spin-polarized r2SCAN+rVV10 on geometries relaxed without spin run on W/o-Hf₀.₅Zr₀.₅O₂/W stack in short circuit ((001)-oriented Pca2_1 film, (110)-oriented metal), 8 cation planes thick, ordered alloy, bcc W strained to fit the film, abrupt single-domain model, polarization counted from cubic fluorite, with Mo in place of all the outermost cations and 1 O added for each outermost cation at its top interface (remark: not checked against measurements; an energy is sensitive to spin) finished: energy of the up-polarized state relative to the down-polarized state = -0.93 J/m²